DFT results

Crystal  Symmetry  System  Theory  Remark  Result
Al2Se2Te  I41md, No. 109  uniaxial ε_[100] = -4.5%, ε_⊥ = 0  rSCAN  -  calculated lowest direct band-gap energy E_dir 2.775 eV
ordered Hg0.2Cd0.8Se  R3m, No. 160  -  DFT-PBEsol  -  C44 13.10 GPa; polycrystalline Poisson's ratio ν (Hill average) 0.367; polycrystalline longitudinal elastic wave velocity v_l 3.425 km/s; aggregate shear-wave velocity V_S 1.568 km/s; elastic-constant Debye temperature T_D 172.7 K
LiCo2IO6  R3, No. 146  -  WC  doubtful: it includes the strain energy of another functional's geometry  formation energy -0.89 eV atom⁻¹
BaPtAs2  P2/m, No. 10  -  HISS+SOC  -  mean atomic volume 25.3 Å³ per atom
Sr2Bi2O7  Imma, No. 74  -  r²SCAN+D3(BJ)  -  formation energy -1.93 eV atom⁻¹
NiRhF6  R-3, No. 148  -  hybrid DFT (HSE06)  -  maximum spin magnetic moment on a single atom 1.789 Bohr magnetons
KTl2InBr4  P2/m  -  PET-OMat-S (machine-learned potential)  -  mean atomic volume 38.3 Å³ per atom
YInTe2  Amm2, No. 38  -  HSEsol  -  calculated VBM–CBM gap 0.16 eV